{"formula": "wurtzite GaN", "sg": "P63mc", "case": "interstitial Mo, charge +3, spin 3/2, about Cs symmetry, nucleus: Ga with 4 N at 1.91 to 2.02 Å, 2.81 Å from the atom with the most spin", "xc": "HSE", "remark": "the isotropic part lacks core polarization", "isotropic hf interaction constant a of ⁶⁹Ga [MHz]": 6.56, "dipolar hyperfine coupling T(⁶⁹Ga) (A∥ = A_iso + 2T) [MHz]": -0.37}